1. MgCu2SiSSe3 [Cm], (010) surface, 11.9 Å film: DFT-r2SCAN surface energy 0.60 J/m2
2. ordered RuGe0.5Si0.5 [Fm-3m], (110) surface, 8.4 Å film: r2SCAN+SOC surface energy 1.48 J/m2